Relaxed structures from a DFT study of SiH3N(CH3)2 adsorbed on Si-terminated TaSi2(10-12) precovered with 17.7 Ta per nm²

They can include metastable forms and reference structures, such as a clean host or a free molecule. Learned potentials proposed many of the starting structures, and made any amorphous part.

A slab (Si60Ta54), relaxed in rev-vdW-DF2 with the first 45 atoms held:
114
Lattice="14.3049 0 0 -4.6427 10.6756 0 0 0 25" pbc="T T F"
Si 10.787 1.638 6
Si 6.519 2.264 6.038
Si -0.298 5.197 6
Si 9.74 5.822 6.038
Si 2.923 8.755 6
Si -1.344 9.381 6.038
Si 13.721 0.529 6.488
Si 2.636 4.087 6.488
Si 5.857 7.646 6.488
Ta 8.317 0.564 6.88
Si 4.068 1.101 6.86
Ta 11.538 4.123 6.88
Si 7.289 4.66 6.86
Ta 0.454 7.681 6.88
Si 10.509 8.218 6.86
Ta 0.257 3.004 7.31
Ta 3.478 6.563 7.31
Ta 6.698 10.121 7.31
Ta 1.67 0.107 7.74
Ta 4.891 3.665 7.74
Ta 8.112 7.224 7.74
Si 9.069 3.049 7.759
Si -2.015 6.607 7.759
Si 1.205 10.166 7.759
Si 12.182 1.921 8.132
Si 1.098 5.48 8.132
Si 4.319 9.038 8.132
Si 6.761 2.045 8.581
Si 2.493 2.671 8.62
Si 9.981 5.604 8.581
Si 5.714 6.229 8.62
Si -1.103 9.162 8.581
Si 8.935 9.788 8.62
Si 9.695 0.936 9.069
Si -1.389 4.494 9.069
Si 1.831 8.053 9.069
Si 0.042 1.508 9.442
Si 3.263 5.067 9.442
Si 6.483 8.625 9.442
Ta 4.291 0.971 9.461
Ta 7.512 4.53 9.461
Ta 10.733 8.088 9.461
Ta 10.536 3.411 9.891
Ta -0.548 6.97 9.891
Ta 2.672 10.528 9.891
Ta 11.952 0.489 10.351
Si 5.027 3.443 10.351
Ta 0.868 4.048 10.35
Si 8.247 7.001 10.351
Ta 4.089 7.606 10.35
Si -2.837 10.559 10.351
Si 8.148 2.335 10.702
Si 11.369 5.893 10.702
Si 0.285 9.452 10.703
Si 2.739 2.43 11.195
Si 12.791 3.028 11.179
Si 5.96 5.989 11.195
Si 1.707 6.586 11.179
Si 9.181 9.547 11.195
Si 4.928 10.145 11.18
Si 5.675 1.285 11.642
Si 8.896 4.844 11.641
Si -2.187 8.402 11.642
Si 10.281 1.942 12.017
Si -0.802 5.5 12.017
Si 2.418 9.059 12.017
Ta 0.272 1.348 12.09
Ta 3.492 4.906 12.09
Ta 6.713 8.465 12.091
Ta 3.326 0.201 12.43
Ta 6.546 3.76 12.43
Ta 9.768 7.318 12.43
Ta 7.96 0.852 12.787
Ta 11.181 4.41 12.787
Ta 0.097 7.968 12.788
Si 12.039 0.314 12.98
Si 0.955 3.871 12.979
Si 4.175 7.429 12.979
Si 3.67 2.701 13.536
Si 6.891 6.258 13.536
Si -4.192 9.818 13.536
Si 12.897 2.876 13.793
Si 1.813 6.433 13.793
Si 5.03 9.99 13.791
Ta 5.687 1.319 14.299
Ta 8.909 4.877 14.298
Ta -2.175 8.435 14.299
Ta 10.411 1.916 14.547
Ta -0.672 5.474 14.547
Ta 2.548 9.031 14.548
Si 7.734 2.725 14.617
Si 10.956 6.283 14.617
Si -0.128 9.842 14.617
Ta 2.079 0.843 14.878
Ta 5.298 4.402 14.878
Ta 8.522 7.957 14.877
Ta 13.412 0.759 15.114
Ta 2.325 4.316 15.115
Ta 5.545 7.873 15.114
Ta 0.259 2.974 15.775
Ta 3.479 6.53 15.777
Ta 6.704 10.088 15.764
Ta 8.346 0.559 15.917
Ta 11.567 4.118 15.918
Ta 0.483 7.676 15.918
Ta 3.948 2.143 16.28
Ta 7.169 5.7 16.279
Ta -3.916 9.259 16.279
Ta 9.088 3.329 16.736
Ta -1.996 6.888 16.736
Ta 1.225 10.446 16.736
Ta 6.478 2.574 16.921
Ta 9.699 6.132 16.921
Ta -1.386 9.691 16.921

A slab (Si60Ta54), relaxed in rev-vdW-DF2 with the first 45 atoms held:
114
Lattice="14.3049 0 0 -4.6427 10.6756 0 0 0 25" pbc="T T F"
Si 10.787 1.638 6
Si 6.519 2.264 6.038
Si -0.298 5.197 6
Si 9.74 5.822 6.038
Si 2.923 8.755 6
Si -1.344 9.381 6.038
Si 13.721 0.529 6.488
Si 2.636 4.087 6.488
Si 5.857 7.646 6.488
Ta 8.317 0.564 6.88
Si 4.068 1.101 6.86
Ta 11.538 4.123 6.88
Si 7.289 4.66 6.86
Ta 0.454 7.681 6.88
Si 10.509 8.218 6.86
Ta 0.257 3.004 7.31
Ta 3.478 6.563 7.31
Ta 6.698 10.121 7.31
Ta 1.67 0.107 7.74
Ta 4.891 3.665 7.74
Ta 8.112 7.224 7.74
Si 9.069 3.049 7.759
Si -2.015 6.607 7.759
Si 1.205 10.166 7.759
Si 12.182 1.921 8.132
Si 1.098 5.48 8.132
Si 4.319 9.038 8.132
Si 6.761 2.045 8.581
Si 2.493 2.671 8.62
Si 9.981 5.604 8.581
Si 5.714 6.229 8.62
Si -1.103 9.162 8.581
Si 8.935 9.788 8.62
Si 9.695 0.936 9.069
Si -1.389 4.494 9.069
Si 1.831 8.053 9.069
Si 0.042 1.508 9.442
Si 3.263 5.067 9.442
Si 6.483 8.625 9.442
Ta 4.291 0.971 9.461
Ta 7.512 4.53 9.461
Ta 10.733 8.088 9.461
Ta 10.536 3.411 9.891
Ta -0.548 6.97 9.891
Ta 2.672 10.528 9.891
Ta 11.955 0.506 10.328
Ta 4.08 7.606 10.334
Si 5.029 3.448 10.355
Ta 0.865 4.041 10.362
Si 8.247 7 10.363
Si -2.834 10.564 10.351
Si 8.161 2.336 10.692
Si 11.365 5.889 10.707
Si 0.294 9.44 10.682
Si 4.942 10.152 11.143
Si 2.751 2.43 11.199
Si 12.777 3.04 11.201
Si 5.951 5.998 11.22
Si 1.723 6.553 11.207
Si 9.171 9.554 11.175
Si 5.699 1.272 11.615
Si 8.88 4.868 11.65
Si -2.174 8.403 11.611
Si 10.297 1.943 12.006
Si -0.814 5.511 12.033
Si 2.409 9.075 12.014
Ta 0.271 1.348 12.091
Ta 6.706 8.473 12.098
Ta 3.534 4.915 12.18
Ta 3.357 0.18 12.41
Ta 6.564 3.737 12.432
Ta 9.783 7.342 12.411
Ta 7.985 0.823 12.753
Ta 11.147 4.456 12.829
Ta 0.105 7.976 12.783
Si 12.051 0.264 12.948
Si 4.256 7.554 12.933
Si 0.941 3.866 12.996
Si 3.684 2.591 13.528
Si 10.051 9.776 13.507
Si 6.492 6.271 13.712
Si 12.859 2.868 13.794
Si 5.188 10.125 13.78
Si 1.71 6.367 13.853
Ta -2.175 8.395 14.236
Ta 5.752 1.188 14.254
Ta 8.696 4.969 14.288
Ta 2.542 8.987 14.544
Ta 10.434 1.97 14.55
Si 7.782 2.641 14.574
Ta -0.74 5.432 14.577
Si 10.77 6.37 14.655
Si -0.173 9.813 14.666
Ta 2.009 0.733 14.827
Ta 8.259 8.045 14.797
Ta 5.422 4.043 14.943
Ta 13.353 0.697 15.108
Ta 2.367 4.185 15.09
Ta 3.862 6.344 15.161
Ta 5.511 8.239 15.308
Ta 0.246 2.919 15.716
Ta 8.392 0.478 15.922
Ta 11.427 4.2 15.902
Ta 0.431 7.636 15.914
Ta -3.975 9.143 16.182
Ta 6.566 10.405 16.151
Ta 3.961 1.911 16.256
Ta 6.967 5.813 16.333
Ta 8.951 3.472 16.687
Ta -2.089 6.893 16.728
Ta 1.248 10.32 16.756
Ta 9.506 6.274 16.915
Ta -1.452 9.641 16.926
Ta 6.481 2.356 16.967

A slab (Si60Ta54), relaxed in rev-vdW-DF2 with the first 45 atoms held:
114
Lattice="14.3049 0 0 -4.6427 10.6756 0 0 0 25" pbc="T T F"
Si 10.787 1.638 6
Si 6.519 2.264 6.038
Si -0.298 5.197 6
Si 9.74 5.822 6.038
Si 2.923 8.755 6
Si -1.344 9.381 6.038
Si 13.721 0.529 6.488
Si 2.636 4.087 6.488
Si 5.857 7.646 6.488
Ta 8.317 0.564 6.88
Si 4.068 1.101 6.86
Ta 11.538 4.123 6.88
Si 7.289 4.66 6.86
Ta 0.454 7.681 6.88
Si 10.509 8.218 6.86
Ta 0.257 3.004 7.31
Ta 3.478 6.563 7.31
Ta 6.698 10.121 7.31
Ta 1.67 0.107 7.74
Ta 4.891 3.665 7.74
Ta 8.112 7.224 7.74
Si 9.069 3.049 7.759
Si -2.015 6.607 7.759
Si 1.205 10.166 7.759
Si 12.182 1.921 8.132
Si 1.098 5.48 8.132
Si 4.319 9.038 8.132
Si 6.761 2.045 8.581
Si 2.493 2.671 8.62
Si 9.981 5.604 8.581
Si 5.714 6.229 8.62
Si -1.103 9.162 8.581
Si 8.935 9.788 8.62
Si 9.695 0.936 9.069
Si -1.389 4.494 9.069
Si 1.831 8.053 9.069
Si 0.042 1.508 9.442
Si 3.263 5.067 9.442
Si 6.483 8.625 9.442
Ta 4.291 0.971 9.461
Ta 7.512 4.53 9.461
Ta 10.733 8.088 9.461
Ta 10.536 3.411 9.891
Ta -0.548 6.97 9.891
Ta 2.672 10.528 9.891
Ta 11.954 0.478 10.312
Ta 0.869 4.037 10.312
Ta 4.09 7.595 10.312
Si 5.067 3.442 10.374
Si 8.288 7 10.374
Si -2.797 10.559 10.374
Si 8.13 2.343 10.746
Si 11.351 5.901 10.746
Si 0.267 9.46 10.746
Si 12.797 3.015 11.143
Si 1.713 6.574 11.143
Si 4.934 10.132 11.143
Si 2.751 2.431 11.216
Si 5.971 5.99 11.216
Si 9.192 9.548 11.216
Si 5.668 1.303 11.691
Si 8.888 4.862 11.691
Si -2.196 8.42 11.691
Ta 0.293 1.376 12.034
Si 10.298 1.862 11.979
Ta 3.514 4.934 12.034
Si -0.786 5.421 11.979
Ta 6.734 8.493 12.034
Si 2.434 8.979 11.979
Ta 3.277 0.23 12.563
Ta 6.498 3.789 12.563
Ta 9.719 7.347 12.563
Ta 7.977 0.732 12.752
Ta 11.197 4.29 12.752
Ta 0.113 7.849 12.752
Si 12.123 0.224 12.924
Si 1.039 3.782 12.923
Si 4.259 7.341 12.923
Si 3.766 2.836 13.537
Si 6.986 6.394 13.537
Si -4.098 9.953 13.537
Si -1.18 2.955 13.849
Si 2.041 6.513 13.849
Si 5.262 10.072 13.849
Si 8.067 2.64 14.338
Si 11.287 6.199 14.338
Si 0.203 9.757 14.338
Ta 5.729 1.433 14.429
Ta 8.95 4.992 14.429
Ta -2.134 8.551 14.428
Ta 10.588 1.915 14.525
Ta -0.496 5.474 14.525
Ta 2.725 9.032 14.525
Ta 1.646 1.514 14.755
Ta 4.866 5.073 14.755
Ta 8.088 8.631 14.754
Ta 13.229 0.808 15.169
Ta 2.144 4.366 15.169
Ta 5.365 7.925 15.169
Ta 8.384 0.583 15.884
Ta 11.604 4.142 15.884
Ta 0.52 7.7 15.884
Ta 3.91 2.55 16.206
Ta 7.131 6.109 16.206
Ta -3.953 9.667 16.206
Ta -0.015 3.167 16.296
Ta 6.579 3.24 16.328
Ta 3.206 6.725 16.296
Ta 9.8 6.798 16.329
Ta 6.428 10.284 16.295
Ta -1.284 10.356 16.329
Ta 9.125 3.242 16.651
Ta -1.959 6.803 16.65
Ta 1.262 10.359 16.65

A slab (Si60Ta54), relaxed in rev-vdW-DF2 with the first 45 atoms held:
114
Lattice="14.3049 0 0 -4.6427 10.6756 0 0 0 25" pbc="T T F"
Si 10.787 1.638 6
Si 6.519 2.264 6.038
Si -0.298 5.197 6
Si 9.74 5.822 6.038
Si 2.923 8.755 6
Si -1.344 9.381 6.038
Si 13.721 0.529 6.488
Si 2.636 4.087 6.488
Si 5.857 7.646 6.488
Ta 8.317 0.564 6.88
Si 4.068 1.101 6.86
Ta 11.538 4.123 6.88
Si 7.289 4.66 6.86
Ta 0.454 7.681 6.88
Si 10.509 8.218 6.86
Ta 0.257 3.004 7.31
Ta 3.478 6.563 7.31
Ta 6.698 10.121 7.31
Ta 1.67 0.107 7.74
Ta 4.891 3.665 7.74
Ta 8.112 7.224 7.74
Si 9.069 3.049 7.759
Si -2.015 6.607 7.759
Si 1.205 10.166 7.759
Si 12.182 1.921 8.132
Si 1.098 5.48 8.132
Si 4.319 9.038 8.132
Si 6.761 2.045 8.581
Si 2.493 2.671 8.62
Si 9.981 5.604 8.581
Si 5.714 6.229 8.62
Si -1.103 9.162 8.581
Si 8.935 9.788 8.62
Si 9.695 0.936 9.069
Si -1.389 4.494 9.069
Si 1.831 8.053 9.069
Si 0.042 1.508 9.442
Si 3.263 5.067 9.442
Si 6.483 8.625 9.442
Ta 4.291 0.971 9.461
Ta 7.512 4.53 9.461
Ta 10.733 8.088 9.461
Ta 10.536 3.411 9.891
Ta -0.548 6.97 9.891
Ta 2.672 10.528 9.891
Ta 11.949 0.492 10.343
Ta 0.862 4.046 10.346
Si 8.257 7.002 10.347
Ta 4.089 7.617 10.323
Si 5.027 3.441 10.359
Si -2.834 10.565 10.361
Si 8.15 2.331 10.719
Si 11.366 5.886 10.701
Si 0.304 9.45 10.69
Si 1.721 6.592 11.145
Si 2.732 2.434 11.214
Si 12.796 2.999 11.214
Si 5.947 5.993 11.179
Si 9.187 9.558 11.191
Si 4.916 10.16 11.187
Si 5.681 1.306 11.643
Si 8.896 4.844 11.634
Si -2.173 8.392 11.616
Si 10.288 1.933 12.034
Si -0.82 5.513 12.022
Si 2.446 9.047 11.996
Ta 3.491 4.916 12.093
Ta 6.708 8.472 12.059
Ta 0.316 1.365 12.174
Ta 3.367 0.184 12.419
Ta 6.55 3.775 12.422
Ta 9.766 7.314 12.428
Ta 7.947 0.844 12.823
Ta 11.169 4.425 12.806
Ta 0.119 7.943 12.756
Si 12.025 0.243 12.985
Si 1.033 3.978 12.951
Si 4.202 7.386 12.957
Si 6.819 6.267 13.521
Si 10.057 9.716 13.534
Si 3.393 2.712 13.664
Si 12.79 2.801 13.826
Si 1.953 6.553 13.79
Si 5.108 10.014 13.84
Ta -2.116 8.35 14.244
Ta 5.557 1.38 14.289
Ta 8.855 4.894 14.285
Ta 2.584 9.096 14.528
Ta 10.399 1.854 14.593
Si 7.647 2.758 14.618
Ta -0.678 5.434 14.554
Si -0.072 9.777 14.584
Si 10.878 6.312 14.658
Ta 5.124 4.46 14.817
Ta 2.132 0.51 14.868
Ta 8.338 8.013 14.863
Ta 13.345 0.615 15.135
Ta 5.487 7.879 15.132
Ta 0.58 2.789 15.192
Ta 2.338 4.616 15.256
Ta 8.267 0.609 15.923
Ta 11.497 4.12 15.889
Ta 0.517 7.618 15.924
Ta 3.332 6.835 16.107
Ta 6.601 10.084 16.051
Ta 7.089 5.687 16.246
Ta -3.913 9.077 16.237
Ta 3.797 2.186 16.286
Ta 9.002 3.361 16.728
Ta -2.001 6.833 16.736
Ta 1.169 10.508 16.714
Ta 6.341 2.652 16.886
Ta 9.619 6.143 16.924
Ta -1.381 9.58 16.933

A slab (C2H9NSi61Ta54), relaxed in rev-vdW-DF2 with the first 45 atoms held:
127
Lattice="14.3049 0 0 -4.6427 10.6756 0 0 0 27.5" pbc="T T F"
Si 10.787 1.638 6
Si 6.519 2.264 6.038
Si -0.298 5.197 6
Si 9.74 5.822 6.038
Si 2.923 8.755 6
Si -1.344 9.381 6.038
Si 13.721 0.529 6.488
Si 2.636 4.087 6.488
Si 5.857 7.646 6.488
Ta 8.317 0.564 6.88
Si 4.068 1.101 6.86
Ta 11.538 4.123 6.88
Si 7.289 4.66 6.86
Ta 0.454 7.681 6.88
Si 10.509 8.218 6.86
Ta 0.257 3.004 7.31
Ta 3.478 6.563 7.31
Ta 6.698 10.121 7.31
Ta 1.67 0.107 7.74
Ta 4.891 3.665 7.74
Ta 8.112 7.224 7.74
Si 9.069 3.049 7.759
Si -2.015 6.607 7.759
Si 1.205 10.166 7.759
Si 12.182 1.921 8.132
Si 1.098 5.48 8.132
Si 4.319 9.038 8.132
Si 6.761 2.045 8.581
Si 2.493 2.671 8.62
Si 9.981 5.604 8.581
Si 5.714 6.229 8.62
Si -1.103 9.162 8.581
Si 8.935 9.788 8.62
Si 9.695 0.936 9.069
Si -1.389 4.494 9.069
Si 1.831 8.053 9.069
Si 0.042 1.508 9.442
Si 3.263 5.067 9.442
Si 6.483 8.625 9.442
Ta 4.291 0.971 9.461
Ta 7.512 4.53 9.461
Ta 10.733 8.088 9.461
Ta 10.536 3.411 9.891
Ta -0.548 6.97 9.891
Ta 2.672 10.528 9.891
Ta 0.862 4.051 10.343
Ta 4.092 7.619 10.329
Ta 11.95 0.49 10.357
Si 5.026 3.443 10.363
Si 8.249 7.002 10.35
Si -2.838 10.566 10.354
Si 8.148 2.33 10.706
Si 11.374 5.882 10.687
Si 0.295 9.454 10.686
Si 1.721 6.59 11.149
Si 2.736 2.442 11.218
Si 12.798 3.003 11.213
Si 5.954 5.992 11.177
Si 9.189 9.552 11.197
Si 4.925 10.152 11.194
Si 5.666 1.305 11.646
Si 8.9 4.84 11.628
Si -2.169 8.395 11.615
Si 10.277 1.944 12.039
Si -0.817 5.517 12.016
Si 2.425 9.055 11.992
Ta 3.495 4.92 12.111
Ta 6.716 8.463 12.078
Ta 0.31 1.361 12.172
Ta 3.338 0.183 12.423
Ta 6.559 3.772 12.417
Ta 9.792 7.301 12.407
Ta 7.933 0.855 12.8
Ta 11.171 4.427 12.794
Ta 0.118 7.955 12.755
Si 1.033 3.99 12.941
Si 4.176 7.433 12.946
Si 12.025 0.309 12.998
Si 6.815 6.222 13.519
Si -4.181 9.716 13.516
Si 3.366 2.694 13.684
Si 12.79 2.819 13.837
Si 1.922 6.551 13.793
Si 5.016 10.017 13.826
Ta 5.54 1.378 14.284
Ta 8.849 4.836 14.278
Ta -2.121 8.305 14.253
Ta -0.684 5.433 14.545
Ta 2.533 9.138 14.523
Ta 10.35 1.876 14.591
Si 7.667 2.681 14.627
Si -0.105 9.772 14.589
Si 10.883 6.255 14.667
Ta 5.13 4.429 14.816
Ta 8.457 7.863 14.828
Ta 2.17 0.501 14.917
Ta 13.472 0.657 15.089
Ta 5.512 7.86 15.105
Ta 0.608 2.825 15.181
Ta 2.365 4.618 15.254
Ta 6.721 10.032 15.793
Ta 11.52 4.081 15.917
Ta 0.517 7.599 15.915
Ta 8.261 0.551 16.086
Ta 3.377 6.918 16.101
Ta -3.914 9.04 16.248
Ta 3.782 2.194 16.318
Ta 7.097 5.685 16.253
Ta 8.997 3.374 16.737
Ta -1.983 6.772 16.752
Ta 1.082 10.51 16.756
Ta 6.311 2.683 16.861
Ta 9.639 6.11 16.945
Ta -1.41 9.512 16.96
Si 5.067 8.63 17.608
H 6.46 9.735 17.62
H 3.6 7.577 17.862
H 2.181 9.099 18.101
N 4.047 10.166 18.104
H 10.355 0.719 18.639
C 2.756 9.829 18.733
H 5.564 8.157 18.948
H 6.828 0.086 18.956
C 9.422 0.349 19.08
H 8.787 1.211 19.346
H 2.877 9.287 19.69
H 5.014 10.451 19.995

A slab (C2H9NSi61Ta54), relaxed in rev-vdW-DF2 with the first 45 atoms held:
127
Lattice="14.3049 0 0 -4.6427 10.6756 0 0 0 27.5" pbc="T T F"
Si 10.787 1.638 6
Si 6.519 2.264 6.038
Si -0.298 5.197 6
Si 9.74 5.822 6.038
Si 2.923 8.755 6
Si -1.344 9.381 6.038
Si 13.721 0.529 6.488
Si 2.636 4.087 6.488
Si 5.857 7.646 6.488
Ta 8.317 0.564 6.88
Si 4.068 1.101 6.86
Ta 11.538 4.123 6.88
Si 7.289 4.66 6.86
Ta 0.454 7.681 6.88
Si 10.509 8.218 6.86
Ta 0.257 3.004 7.31
Ta 3.478 6.563 7.31
Ta 6.698 10.121 7.31
Ta 1.67 0.107 7.74
Ta 4.891 3.665 7.74
Ta 8.112 7.224 7.74
Si 9.069 3.049 7.759
Si -2.015 6.607 7.759
Si 1.205 10.166 7.759
Si 12.182 1.921 8.132
Si 1.098 5.48 8.132
Si 4.319 9.038 8.132
Si 6.761 2.045 8.581
Si 2.493 2.671 8.62
Si 9.981 5.604 8.581
Si 5.714 6.229 8.62
Si -1.103 9.162 8.581
Si 8.935 9.788 8.62
Si 9.695 0.936 9.069
Si -1.389 4.494 9.069
Si 1.831 8.053 9.069
Si 0.042 1.508 9.442
Si 3.263 5.067 9.442
Si 6.483 8.625 9.442
Ta 4.291 0.971 9.461
Ta 7.512 4.53 9.461
Ta 10.733 8.088 9.461
Ta 10.536 3.411 9.891
Ta -0.548 6.97 9.891
Ta 2.672 10.528 9.891
Ta 11.951 0.49 10.347
Ta 4.082 7.612 10.287
Si 5.021 3.441 10.364
Ta 0.867 4.046 10.364
Si 8.267 7.002 10.357
Si -2.833 10.566 10.363
Si 8.163 2.324 10.713
Si 11.361 5.884 10.718
Si 0.285 9.447 10.687
Si 2.745 2.45 11.237
Si 12.797 2.998 11.232
Si 5.951 5.985 11.166
Si 1.723 6.575 11.156
Si 9.185 9.557 11.188
Si 4.923 10.169 11.17
Si 8.907 4.853 11.64
Si -2.166 8.39 11.608
Si 5.674 1.3 11.656
Si 2.418 9.063 11.947
Si 10.302 1.914 12.037
Si -0.812 5.517 12.035
Ta 6.702 8.456 12.033
Ta 3.514 4.92 12.147
Ta 0.331 1.373 12.182
Ta 3.352 0.181 12.43
Ta 6.57 3.757 12.405
Ta 9.762 7.321 12.461
Ta 7.945 0.822 12.806
Ta 11.176 4.412 12.832
Si 4.192 7.514 12.82
Ta 0.143 7.948 12.769
Si 12.013 0.171 13.019
Si 1.066 4.016 13
Si 6.715 6.221 13.518
Si 10.044 9.73 13.503
Si 3.326 2.689 13.736
Si 12.826 2.793 13.861
Si 2.027 6.619 13.877
Si 5.121 9.978 13.852
Ta -2.116 8.317 14.211
Ta 5.563 1.342 14.304
Ta 8.794 4.911 14.306
Ta 2.539 9.183 14.469
Ta 10.416 1.805 14.598
Si 7.693 2.701 14.597
Ta -0.712 5.402 14.567
Si -0.127 9.778 14.647
Si 10.863 6.287 14.661
Ta 5.216 4.276 14.809
Ta 8.069 8.142 14.795
Ta 2.075 0.478 14.868
Ta 5.257 7.763 15.103
Ta 13.312 0.601 15.159
Ta 0.657 2.831 15.232
Ta 2.493 4.717 15.334
Ta 8.261 0.578 15.949
Ta 11.471 4.084 15.878
Ta 0.461 7.581 15.925
Ta 10.302 8.926 16.083
Ta 6.474 10.007 16.14
Ta 7.027 5.698 16.263
Ta 3.698 2.158 16.392
Ta 3.009 7.395 16.471
Ta 8.986 3.355 16.732
Ta -2.044 6.772 16.736
Ta 1.17 10.385 16.811
Ta 6.332 2.606 16.863
Ta 9.556 6.141 16.887
Ta -1.541 9.568 17.009
H 3.222 2.072 18.235
Si 4.377 0.906 18.634
H 1.365 0.98 18.735
H 0.924 10.355 18.713
N -1.638 10.343 19.097
C 1.727 0.295 19.512
H -3.673 10.185 19.666
H -0.292 8.866 19.835
H 4.712 1.507 19.973
C -1.224 9.365 20.13
H -2.01 8.602 20.25
H 1.863 0.856 20.455
H -1.068 9.874 21.098

A slab (C2H9NSi61Ta54), relaxed in rev-vdW-DF2 with the first 45 atoms held:
127
Lattice="14.3049 0 0 -4.6427 10.6756 0 0 0 27.5" pbc="T T F"
Si 10.787 1.638 6
Si 6.519 2.264 6.038
Si -0.298 5.197 6
Si 9.74 5.822 6.038
Si 2.923 8.755 6
Si -1.344 9.381 6.038
Si 13.721 0.529 6.488
Si 2.636 4.087 6.488
Si 5.857 7.646 6.488
Ta 8.317 0.564 6.88
Si 4.068 1.101 6.86
Ta 11.538 4.123 6.88
Si 7.289 4.66 6.86
Ta 0.454 7.681 6.88
Si 10.509 8.218 6.86
Ta 0.257 3.004 7.31
Ta 3.478 6.563 7.31
Ta 6.698 10.121 7.31
Ta 1.67 0.107 7.74
Ta 4.891 3.665 7.74
Ta 8.112 7.224 7.74
Si 9.069 3.049 7.759
Si -2.015 6.607 7.759
Si 1.205 10.166 7.759
Si 12.182 1.921 8.132
Si 1.098 5.48 8.132
Si 4.319 9.038 8.132
Si 6.761 2.045 8.581
Si 2.493 2.671 8.62
Si 9.981 5.604 8.581
Si 5.714 6.229 8.62
Si -1.103 9.162 8.581
Si 8.935 9.788 8.62
Si 9.695 0.936 9.069
Si -1.389 4.494 9.069
Si 1.831 8.053 9.069
Si 0.042 1.508 9.442
Si 3.263 5.067 9.442
Si 6.483 8.625 9.442
Ta 4.291 0.971 9.461
Ta 7.512 4.53 9.461
Ta 10.733 8.088 9.461
Ta 10.536 3.411 9.891
Ta -0.548 6.97 9.891
Ta 2.672 10.528 9.891
Ta 11.951 0.493 10.343
Ta 0.864 4.044 10.348
Ta 4.088 7.613 10.316
Si 5.031 3.443 10.356
Si 8.259 7.001 10.355
Si -2.834 10.563 10.363
Si 8.153 2.337 10.716
Si 11.356 5.888 10.714
Si 0.303 9.448 10.685
Si 1.722 6.586 11.139
Si 2.736 2.432 11.211
Si 12.794 3.004 11.217
Si 5.951 5.994 11.188
Si 9.186 9.555 11.193
Si 4.922 10.155 11.171
Si 5.684 1.307 11.635
Si -2.175 8.395 11.613
Si 8.881 4.847 11.671
Si 10.287 1.931 12.024
Si -0.822 5.51 12.022
Si 2.447 9.037 11.977
Ta 3.497 4.915 12.09
Ta 6.704 8.473 12.062
Ta 0.321 1.363 12.171
Ta 3.372 0.185 12.413
Ta 6.543 3.77 12.437
Ta 9.755 7.319 12.45
Ta 7.946 0.824 12.793
Ta 11.155 4.425 12.824
Ta 0.123 7.942 12.75
Si 4.205 7.388 12.942
Si 12.043 0.228 12.987
Si 1.041 3.965 12.953
Si 10.047 9.713 13.54
Si 3.474 2.71 13.636
Si 6.786 6.274 13.552
Si 12.809 2.8 13.801
Si 1.95 6.54 13.783
Si 5.127 10.043 13.814
Ta -2.097 8.354 14.23
Ta 5.612 1.361 14.283
Ta 8.811 4.916 14.339
Ta 2.575 9.1 14.5
Ta 10.438 1.848 14.577
Si 7.74 2.7 14.597
Ta -0.663 5.43 14.551
Si -0.064 9.786 14.586
Si 10.871 6.33 14.666
Ta 2.116 0.518 14.847
Ta 5.179 4.426 14.849
Ta 8.265 8.068 14.883
Ta 5.442 7.943 15.122
Ta 13.339 0.617 15.151
Ta 0.563 2.805 15.208
Ta 2.377 4.587 15.219
Ta 8.305 0.548 15.932
Ta 11.514 4.124 15.868
Ta 0.523 7.623 15.925
Ta 3.304 6.866 16.091
Ta 6.563 10.14 16.098
Ta -3.908 9.026 16.216
Ta 3.845 2.148 16.263
Ta 6.963 5.822 16.398
Ta -1.998 6.843 16.729
Ta 1.196 10.47 16.728
Ta 9.061 3.292 16.833
Ta 6.402 2.626 16.864
Ta -1.38 9.599 16.911
Ta 9.629 6.132 16.974
N 6.559 5.945 18.573
H 9.36 3.475 18.668
H 5.188 4.315 18.722
Si 8.056 4.731 18.711
H 4.438 5.925 18.791
H 7.646 7.758 18.82
H 9.154 6.003 18.874
H 5.875 7.91 18.983
C 5.326 5.343 19.105
C 6.744 7.266 19.208
H 7.89 4.449 20.176
H 5.355 5.309 20.209
H 6.838 7.156 20.304
